First-principles data

crystal; space group; system; theory; remark; result
trigonal niobium manganese oxide Nb₆Mn₃O₁₁; No. 164; neutral interstitial Ar atom, supercell size: 40 atoms; r2SCAN-L; not the ground state; "net spin moment of the cell 30 μB; largest spin moment on one atom 4.499 μB"
tetragonal magnesium vanadium oxide MgV₂O₄; No. 141; Hf replacing vanadium, 1-in-8 replacement; HISS; -; "net spin moment of the cell 3 μB; largest spin moment on one atom 1.808 μB"
cubic magnesium cadmium sulfide Mg₃CdS₄; No. 215; Ga replacing Cd, 1-in-8 replacement; TASK; doubtful; net spin moment of the cell 0.997 μB
monoclinic CdZn₄Se₂Te₃; No. 8; Sb replacing Te (next to 3 Cd and 1 Zn), 1-in-9 replacement; r2SCAN+rVV10; doubtful: the moment doesn't fit the electron count, so bands are partly filled on this k-mesh; "net spin moment of the cell 0.556 μB; largest spin moment on one atom 0.123 μB"
hexagonal Mg₃BN₃; -; W replacing Mg (3-fold site), 1-in-24 replacement; r2SCAN+rVV10; doubtful: the moment doesn't fit the electron count, so bands are partly filled on this k-mesh; "net spin moment of the cell 1 μB; largest spin moment on one atom 0.544 μB"
Hf₂ZrS₄Se₂; -; neutral missing Zr atom in a sheet, supercell size: 36 atoms; mBEEF; doubtful: the moment doesn't fit the electron count, so bands are partly filled on this k-mesh; "net spin moment of the cell 1 μB; largest spin moment on one atom 0.223 μB"
chalcopyrite MgSiP₂; -; Ta replacing Mg, 1-in-10 replacement; mBJ; -; "net spin moment of the cell 1 μB; largest spin moment on one atom 0.526 μB"
elpasolite-type K2LiFeF6; Fm-3m; Br substituting for F, 1 in 24; r2SCAN+rVV10; -; "net spin moment of the cell 20 μB; largest spin moment on one atom 4.158 μB"